At the r2SCAN+rVV10 level, a shorted capacitor of polar (Pca21) Hf0.5Zr0.5O2 (001) between W(110) electrodes (8 cation planes thick, ordered alloy, bcc W strained to fit the film, abrupt single-domain model, polarization counted from cubic fluorite, with 1/2 F added for each outermost cation at its top interface, polarized away from the top interface) (remark: not checked against measurements; includes any change in the interface's reconstruction) shows an energy change from the stoichiometric interface (relative to F2 at 0 K, uncorrected) of -4.08 eV per F added.

At the RPBE on r2SCAN+rVV10 geometries level, a wurtzite Al₀.₆₇Sc₀.₃₃N(0001) capacitor with short-circuited Al(111) electrodes (8 cation planes thick, ordered alloy with zigzag chains of the rarer cation, fcc Al strained to fit the film, abrupt single-domain model, with 1/3 F added for each outermost cation at its top interface, polarized toward the top interface) (remark: not checked against measurements; an electrode reconstructed; an electrode reconstructed in the reference capacitor; includes any change in the interface's reconstruction) shows an energy change from the stoichiometric interface (relative to F2 at 0 K, uncorrected) of -3.56 eV per F added.